Simulation summary

[PBE0-D3(BJ)/SMD//B3LYP-D4] aqueous wet-etch step in which water, with help from NH₃, breaks the Si-O bond of the low-k OSG model Si(CH₃)₂(OH)-OSiH₃, extra explicit waters: 3, etchant: 1 M, mechanism: associative (remark: this method missed its lab check): free energy of activation ΔG_act (25 °C, max. rise from reactants or any prior minimum) = 80.7 kJ/mol, common logarithm of the transition-state theory (TST) rate per bond per second in 1 molar etchant at 25 °C = -1.4